Simulation summary

Task: estimate the MS0 result for the Sc2SbTe (11-20) surface (R3m, #160) (6.0 Å film).
Answer: work function Φ 3.78 eV

Task: estimate the LDA result for a neutral Ta-site vacancy (V_Ta) in a sheet of NiTa2S6 (27-atom cell) (remark: doubtful).
Answer: work function Φ 5.38 eV

Q: What does r2SCAN give for the ScRh3 (111) surface (Pm-3m, #221) (4.5 Å film)?
A: The work function Φ is 4.46 eV.

Q: What does r2SCAN+D3(BJ)-ATM give for the Zr8N3O2 (110) surface (C2/m, #12) (16.5 Å film)?
A: The work function Φ is 3.02 eV.

Task: estimate the BEEF-vdW result for the Zr2CoNiSb2 (110) surface (I-42d, #122) (4.3 Å film).
Answer: work function Φ 4.00 eV

Task: estimate the r2SCAN result for the V8Cr (100) surface (I4/mmm, #139) (13.3 Å film).
Answer: work function Φ 3.78 eV

Q: What does HISS give for the Ta5W4 (110) surface (I4/mmm, #139) (20.5 Å film)?
A: The work function Φ is 5.14 eV.

Q: What does LDA give for the TaGeSb (100) surface (P4/nmm, #129) (7.4 Å film)?
A: The work function Φ is 4.66 eV.

Task: estimate the r2SCAN+D3(BJ)-ATM+SOC result for the (11-20) surface of V2IrC (R3m) (8.5 Å film).
Answer: work function Φ 4.20 eV

Q: What does r2SCAN give for the MgAgSn (110) surface (F-43m, #216) (9.1 Å film)?
A: The work function Φ is 4.39 eV.

Task: estimate the HSE06 result for a (110) film of YSi2 (about 8 Å thick).
Answer: work function Φ 3.83 eV

Task: estimate the MS0 result for the LaZn3Al (100) surface (I4mm, #107) (8.6 Å film).
Answer: work function Φ 3.54 eV

Task: estimate the LDA result for the Ge11C (100) surface (C2, #5) (12.2 Å film).
Answer: work function Φ 4.59 eV

Task: estimate the r2SCAN+SOC result for the Zr4PdAg (110) surface (P4/mmm, #123) (9.3 Å film).
Answer: work function Φ 3.66 eV

Q: What does PBEsol give for the PtAu2 (11-20) surface (P-3m1, #164) (4.3 Å film)?
A: The work function Φ is 5.24 eV.

Q: What does HISS give for the Y3Rh2Au3 (10-10) surface (P-62m, #189) (6.2 Å film)?
A: The work function Φ is 3.48 eV.